Computed values

- underdense amorphous InGaZnO4 of density 4.75 g/cm³, O atom (bonded to 1 In and 2 Ga; 3.92 Å from the defect) at an O vacancy holding one H (charge -1; as H on metal; the missing O was bonded to 2 In and 1 Zn; nearest metals In at 1.4 Å, In at 2.4 Å, Zn at 2.6 Å, Ga at 3.1 Å and In at 3.7 Å): r²SCAN (remark: not checked against measurements; a learned potential made the glass; metals trap two of the electrons, and in HSE06 such forms are almost never as stable as charge +1; without the cell's charged background, about 0.2 eV higher per unit of positive charge; with the core hole its sign may differ) O 1s XPS binding energy shift (initial-state approximation) referenced to the mean of all O sites in the defect-free film -0.27 eV, initial-state O 1s core-level binding energy shift relative to the same atom in the defect-free structure -0.36 eV